Computed values

## HfC [Fm-3m, #225], under uniaxial tension along [111], all other stress components relaxed
r²SCAN results
energy relative to the unstrained structure at 15% tensile strain: 361.8 meV/atom

## PtAl₂ [Fm-3m, #225], fluorite structure, (111)[11-2] shear, other stress components relaxed
r²SCAN results
E_strain at shear strain γ = 1.4%: 0.4 meV/atom
E_strain at shear strain γ = 3.5%: 2.7 meV/atom
E_strain at shear strain γ = 7%: 11.4 meV/atom
E_strain at shear strain γ = 10.5%: 26.9 meV/atom
E_strain at shear strain γ = 14%: 48.7 meV/atom

## NaCl [Fm-3m, #225], shear plane (110), shear direction [1-10], remaining stresses zero
r²SCAN results
E_strain at shear strain γ = 1.4%: 0.3 meV/atom
E_strain at shear strain γ = 3.5%: 2.0 meV/atom
E_strain at shear strain γ = 7%: 8.0 meV/atom
E_strain at shear strain γ = 10.5%: 17.2 meV/atom
E_strain at shear strain γ = 14%: 29.0 meV/atom

## AlSb [F-43m, #216], under uniaxial tension along [100], all other stress components relaxed
r²SCAN results
energy relative to the unstrained structure at 1% tensile strain: 0.6 meV/atom
energy relative to the unstrained structure at 2.5% tensile strain: 3.6 meV/atom
energy relative to the unstrained structure at 5% tensile strain: 14.4 meV/atom
energy relative to the unstrained structure at 7.5% tensile strain: 32.7 meV/atom
energy relative to the unstrained structure at 10% tensile strain: 58.7 meV/atom
energy relative to the unstrained structure at 12.5% tensile strain: 92.2 meV/atom

## Hf [P6₃/mmc, #194], shear plane (0001), shear direction [1-100], remaining stresses zero
r²SCAN results
E_strain at shear strain γ = 1.4%: 0.8 meV/atom
E_strain at shear strain γ = 3.5%: 5.3 meV/atom
E_strain at shear strain γ = 7%: 20.7 meV/atom
E_strain at shear strain γ = 10.5%: 44.6 meV/atom
E_strain at shear strain γ = 12.2%: 58.9 meV/atom
E_strain at shear strain γ = 14%: 74.2 meV/atom

## InP [F-43m, #216], ordered alloy formed by replacing 1 out of every 8 In atoms with Sn, F-43m In₇SnP₈ cell, zero net charge, (111)[11-2] shear deformation with all other strains free to relax
r²SCAN results
E_strain at shear strain γ = 42%: 158.5 meV/atom
E_strain at shear strain γ = 45.5%: 178.8 meV/atom
E_strain at shear strain γ = 47.2%: 188.8 meV/atom
E_strain at shear strain γ = 49%: 198.3 meV/atom

## TiB₂ [P6/mmm, #191], structure type AlB₂, tensile axis ∥ [2-1-10], other σij = 0
r²SCAN results
energy relative to the unstrained structure at 15% tensile strain: 292.8 meV/atom
energy relative to the unstrained structure at 17.5% tensile strain: 378.4 meV/atom

## RuSi [Pm-3m, #221], shear plane (112), shear direction [11-1], remaining stresses zero
r²SCAN results
remark: past the first instability in r2SCAN
E_strain at shear strain γ = 14%: 95.5 meV/atom
E_strain at shear strain γ = 17.5%: 141.8 meV/atom
E_strain at shear strain γ = 21%: 191.4 meV/atom
E_strain at shear strain γ = 24.5%: 242.6 meV/atom
E_strain at shear strain γ = 28%: 293.7 meV/atom
E_strain at shear strain γ = 31.5%: 343.1 meV/atom

## GaSb [F-43m, #216], hydrostatic tensile loading
r²SCAN results
stored elastic energy at 0.8% mean normal strain: 2.7 meV/atom
stored elastic energy at 2% mean normal strain: 15.9 meV/atom
stored elastic energy at 4% mean normal strain: 59.3 meV/atom
stored elastic energy at 6% mean normal strain: 124.3 meV/atom
stored elastic energy at 8% mean normal strain: 206.1 meV/atom
stored elastic energy at 10% mean normal strain: 300.4 meV/atom

## TiO2 [I41/amd], anatase structure, in shear on (011) along [100], other stresses relaxed
r²SCAN results
E_strain at shear strain γ = 1.4%: 0.4 meV/atom
E_strain at shear strain γ = 3.5%: 2.7 meV/atom
E_strain at shear strain γ = 7%: 11.0 meV/atom
E_strain at shear strain γ = 10.5%: 24.7 meV/atom
E_strain at shear strain γ = 12.2%: 33.6 meV/atom
E_strain at shear strain γ = 14%: 43.9 meV/atom